DFT results

formula  space group  system  functional  remark  result  measured
LiBeP  P63/mmc  -  PBEsol  doubtful: the cell is unstable against strain in DFT  stiffness matrix element C11 101.5 GPa; stiffness matrix element C12 124.8 GPa; stiffness matrix element C13 37.44 GPa; stiffness matrix element C33 136.5 GPa; stiffness matrix element C44 2.27 GPa  -
rock-salt SrO  Fm-3m  at 4 GPa  LDA (VWN)  -  calculated lowest direct bandgap 3.165 eV  SrO (NaCl structure, Fm-3m) at ambient pressure: smallest direct gap 5.79 eV (2 K, at X)